Computed values

crystal & system & method & remark & result \\
\hline
a-SiO₂ with 4.1 F/nm² & etch step (*O)2SiF2 + Cl(g) → (*O)SiClF2 + *O• (Cl• breaking the Si-O back bond, from the Si side; once the site has reacted with 1 HF), initial first coordination shell of one Si: F at 1.56, 1.57 Å and O at 1.60, 1.60 Å, in-plane cell area 1.45 nm² & ωB97M-V//r²SCAN+rVV10 & r2SCAN+rVV10 missed its lab check on barriers; one patch of a glass that a learned potential made; one site of one small amorphous model; semilocal DFT tends to lower or remove radicals' barriers; the surface is metastable, as it has a lower form; without the halogen atom's spin-orbit coupling & E_TS − E_separated reactants 1.22 eV \\
amorphous Si3N4 with 4.3 NH2 and 4.3 NH per nm² & reaction Ru(tmm)(CO)3 → Ru(tmm)(CO)2* + CO (Ru(tmm)(CO)3 = tricarbonyl(trimethylenemethane)ruthenium) at a full inhibitor layer of trichloro(propyl)silane (bound by Si(nPr)Cl3 + H* → SiC3H7Cl2* + HCl; 2.6 per nm²), less one molecule per cell,, 1.16 nm² cell & HSE06-D3(BJ)//r²SCAN+rVV10 & not checked against measurements; an unconfirmed saddle; its edge-sharing tetrahedra may be unusually reactive; one patch of a glass that a learned potential made; the slab has a lower form & energy of the transition state with respect to the separated reactants 1.47 eV; barrier height measured from the adsorbed state 2.01 eV; transition-state energy difference between the inhibited and uninhibited surfaces (inhibited − uninhibited, each at its best site) 0.63 eV \\
bare W(110) & reaction HfCp(NMe2)3 → C11H22HfN3* + H* (by C-H scission; HfCp(NMe2)3 = (cyclopentadienyl)tris(dimethylamido)hafnium) at a full inhibitor layer of acetic acid (bound by AcOH → C2H3O2* + ½ H2; 7.4 per nm²), 1.48 nm² cell & optB88-vdW//r²SCAN+rVV10 & not checked against measurements; from a constrained structure, not a true saddle; the inhibitors move aside, over an unknown barrier & energy of the transition state with respect to the separated reactants 3.67 eV; barrier height measured from the adsorbed state 4.46 eV; transition-state energy difference between the inhibited and uninhibited surfaces (inhibited − uninhibited, each at its best site) 6.19 eV \\
clean ruthenium (0001) surface & reaction AlEt3 → AlEt2* + Et* (AlEt3 = triethylaluminium) at a full inhibitor layer of aniline (bound by aniline → C6H6N* + ½ H2; 1.9 per nm²), less one molecule per cell,, in-plane cell area 1.57 nm² & rev-vdW-DF2//r²SCAN+rVV10 & not checked against measurements; an unconfirmed saddle & energy of the transition state with respect to the separated reactants -2.36 eV \\
OH-terminated amorphous HfO₂ (6.7 OH nm⁻²) & reaction O-[C5H13O2Si]* + Hf(OtBu)4 → O-Hf(OtBu)3* + [C5H13O2Si]OtBu* (Hf(OtBu)4 = tetrakis(tert-butoxo)hafnium) at a full inhibitor layer of trimethoxy(propyl)silane (bound by Si(nPr)(OMe)3 + H* → SiC5H13O2* + CH4O; 2.5 per nm²), in-plane cell area 1.19 nm² & ωB97M-V//r²SCAN+rVV10 & not checked against measurements; a higher saddle may lie on the way; an unconfirmed saddle; one patch of a glass that a learned potential made & energy of the transition state with respect to the separated reactants 1.72 eV \\
bare amorphous Al2O3 & reaction [C4H12NSi]* + MoCl5 → Cl* + [C4H12NSi]MoCl4* at a full inhibitor layer of (dimethylamino)trimethylsilane (bound by SiMe3(NMe2) → SiC4H12N* + CH3*; 0.9 per nm²), 1.11 nm² cell & optB88-vdW//r²SCAN+rVV10 & not checked against measurements; from a constrained structure, not a true saddle; one patch of a glass that a learned potential made; the true top may be higher & energy of the transition state with respect to the separated reactants 0.13 eV; barrier height measured from the adsorbed state 1.74 eV \\